DFT results

(10-10) Mg6ZnIn2 surface (space group P-62m), 14.0 Å thin film by DFT (PBEsol) => electronic density of states near the Fermi level (within about 0.2 eV) 0.452 states/eV per atom
(110) Fe2PtAu surface (space group P4/mmm), 3.8 Å thin film by DFT-LDA => electronic density of states near the Fermi level (within about 0.2 eV) 0.827 states/eV per atom, spin polarization ratio near the Fermi energy -61.74 %, maximum local spin moment 2.859 μB
LaIrRhAs2 (space group P4/nmm), (100) surface, 8.6 Å film by HISS => electronic density of states near the Fermi level (within about 0.2 eV) 0.240 states/eV per atom
(001) MgScNi surface (space group Cmcm), 7.5 Å thin film by r2SCAN+rVV10 => electronic density of states near the Fermi level (within about 0.2 eV) 0.860 states/eV per atom
Y3ScAg2 (space group P4/mmm), (101) surface, 10.2 Å film by DFT (PBEsol) => electronic density of states near the Fermi level (within about 0.2 eV) 1.201 states/eV per atom
MnAsSe, (001)-oriented film, about 8 Å thick, orientation given in the ordered crystal's axes, with phosphorus in place of the outermost arsenic by DFT (PBEsol) => electronic density of states near the Fermi level (within about 0.2 eV) 0.568 states/eV per atom, spin polarization ratio near the Fermi energy -6.02 %, maximum local spin moment 2.320 μB
TaWMo3S10 (space group Cm), 2D form, 2-layer by r2SCAN meta-GGA => electronic density of states near the Fermi level (within about 0.2 eV) 0.238 states/eV per atom
(10-10) Y2PdAs2 surface (space group P63mc), 3.7 Å thin film by r2SCAN meta-GGA => electronic density of states near the Fermi level (within about 0.2 eV) 0.246 states/eV per atom